Computed values

Compound & Theory & Remark & Standard deviation across sites adjoining voids of the lowest barrier height ΔE‡ for one-step relocation of O2 (net charge 0) [eV] \\
\hline
interstitial O2 in amorphous Ga-Zn-O (Ga:Zn = 2:1) & HISS & a learned potential made the glass; not checked against measurements; it may sooner change its charge at most sites; a lower hop is often missed; one hop doesn't show how mobile it is & 1.14 \\